Calculated properties

| Compound | System | Functional | Isotropic ¹⁴N hyperfine coupling a [MHz] | Axial ¹⁴N hyperfine coupling b (A∥ = a + 2b) [MHz] | Quadrupole coupling eQVzz/h of ¹⁴N [MHz] | Field-gradient asymmetry η | Net spin on the atom (in its Voronoi cell) [electrons] | Net s spin on the atom (in its PAW sphere) [electrons] |
|---|---|---|---|---|---|---|---|---|
| w-AlN | Hf-Zn pair (Hf_Al–Zn_Al), charge +1, spin 1/2, about Cs symmetry, nucleus: N with 3 Al at 1.90 Å and 1 Zn at 2.19 Å, with the most spin | HSE06 | 16.8 | 29.2 | 5.43 | 0.00 | 0.609 | 0.014 |